Calculated properties

r²SCAN+rVV10 predicts that a surface W atom (bonded to H and 10 W; level with the adsorbate-free surface's top heavy atom) beside intact adsorbed (benzene)(1,3-cyclohexadiene)ruthenium on bare W(110) (coverage 0.88 per nm²) (remark: partly dissociated, with a bond stretched by over 18%) has a d_W-H of 2.22 Å, a W-W bond length (min) of 2.66 Å and a longest W–W bond of 3.23 Å.